Calculated properties

[optPBE-vdW] monoclinic Y2IrNi (100) (space group P2_1/m), film thickness 5.2 Å (remark: doubtful: it includes the strain energy of another functional's geometry): surface energy = 1.1 J/m2
[PET-MAD-S 1.6 (machine-learned potential)] tetragonal Na4SnSe4 (001) (space group P-42_1c), film thickness 10.9 Å: surface energy = 0.4 J/m2
[AM05] Cs2AgFeCl6 double perovskite (110), film thickness 10.7 Å (remark: not the ground state; doubtful: it includes the strain energy of another functional's geometry): surface energy = 0.2 J/m2
[SG4] rhombohedral Sc4RhCu2Ga (10-10) (space group R-3m), film thickness 6.6 Å (remark: doubtful: it includes the strain energy of another functional's geometry): surface energy = 1.7 J/m2
[r2SCAN meta-GGA] tetragonal ZrAg4 (110) (space group I4/m), film thickness 18.5 Å: surface energy = 1.3 J/m2
[BLYP] tetragonal LaTeSe2O (101) (space group P4/nmm), film thickness 7.9 Å (remark: doubtful: it includes the strain energy of another functional's geometry): surface energy = 0.4 J/m2
[HSE06 hybrid DFT] tetragonal Pt4Pd4Bi (100) (space group I4/mmm), film thickness 16.9 Å (remark: doubtful: it includes the strain energy of another functional's geometry): surface energy = 1.6 J/m2
[rev-vdW-DF2] tetragonal Pt5Al (101) (space group P4/mmm), film thickness 10.8 Å (remark: doubtful: it includes the strain energy of another functional's geometry): surface energy = 1.9 J/m2
[HSE12s] Pd5Sn (space group R32), (10-10) surface, 5.5 Å film (remark: doubtful: it includes the strain energy of another functional's geometry): surface energy = 1.5 J/m2
[MS1] rhombohedral Ni3Se2 (10-10) (space group R32), film thickness 10.3 Å (remark: doubtful: it includes the strain energy of another functional's geometry): surface energy = 0.9 J/m2
[DFT (PBEsol)] monoclinic Mg2Zn3SSe4 (010) (space group Cm), film thickness 4.0 Å: surface energy = 0.4 J/m2
[HSE06 hybrid DFT] PtAu (space group Cmmm), (100) surface, 6.9 Å film (remark: doubtful: it includes the strain energy of another functional's geometry): surface energy = 1.7 J/m2